1. SrLaCuO4 [I4mm], (100) surface, 9.5 Å film: DFT-LDA surface energy 1.3 J/m²